First-principles data

Within r²SCAN, an O atom (bonded to 1 Ga and 3 Zn; 2.82 Å from the defect) at interstitial H (charge +1; as a hydroxyl; nearest metals Ga at 2.4 Å, Ga at 2.6 Å, Zn at 2.6 Å, Zn at 2.9 Å and Ga at 3.0 Å) in a-InGaZnO4 (low density, 5.53 g/cc) (remark: not checked against measurements; a learned potential made the glass; without the cell's charged background, about 0.2 eV higher per unit of positive charge; with the core hole its sign may differ) is found to have an O 1s BE shift (initial state only) vs. mean O BE of the defect-free film of 0.26 eV and an initial-state O 1s core-level shift (CLS) from the same atom's binding energy in the pristine structure of 0.00 eV.